Calculated properties

Cr3Si-type AlNb3, zirconium incorporated on the niobium sublattice, 16.7% Zr by rSCAN (remark: doubtful: the average over energy may be far from the value at the Fermi level itself, and can even change the other way) => mean density of states in a window of roughly ±0.4 eV centred on E_F 1.232 states/eV per atom
ordered MoTe1.5S0.5 (Cm), 2D slab, 2 layers by HSE06@PBE (remark: doubtful) => electron affinity (EA) 3.34 eV
r-Al2Ti, (001) surface plane, 12.0 Å film by DFT-LDA => mean density of states in a window of roughly ±0.2 eV centred on E_F 0.460 states/eV per atom
CsCl-type LiPb by PBE+D3 => mean density of states in a window of roughly ±0.2 eV centred on E_F 0.342 states/eV per atom, average band velocity magnitude at E_F 14.00 10⁵ m/s
BrClH4MnO2 (Cm) by DFT-LDA (remark: doubtful: it includes the strain energy of another functional's geometry) => enthalpy of formation -1.13 eV atom⁻¹
RhPt2 (P-3m1), Pd substituting for Rh, under +1.5% of biaxial strain in the (0001) plane ({111} on the underlying cubic axes), 25% Pd by GGA-PBEsol => mean density of states in a window of roughly ±0.4 eV centred on E_F 1.658 states/eV per atom
ordered ZrGe0.5Si0.5S (P-4m2), neutral germanium monovacancy, 24-atom cell, from the pure elements by MS2 (remark: doubtful: it includes the strain energy of another functional's geometry) => E_form 2.05 eV
NbW (Cmmm), (100) surface plane, 8.0 Å film by DFT-LDA => vacuum work function 4.19 eV
ordered Hf0.5Zr0.25Ti0.25O2 (P2) by RPBE => theoretical band gap 3.05 eV
CGe3Si3Sn (Cm), (010) surface plane, 9.6 Å film by GGA-PBEsol => nearest-neighbor distance averaged over all atoms 2.166 Å, distance between the top and bottom atomic planes of the slab 8.687 Å, shortest interatomic contact 1.783 Å
tetragonal C2Sr (I4/mmm), lanthanum incorporated on the strontium sublattice, 1 in 8 by r2SCAN meta-GGA => substitution energy E_sub -0.28 eV
HfZrTi2O8 (Pm) by r2SCAN0 (remark: doubtful: it includes the strain energy of another functional's geometry) => mixing energy relative to ZrTiO4 and HfTiO4 in the Pmc21 structure 0.099 meV per atom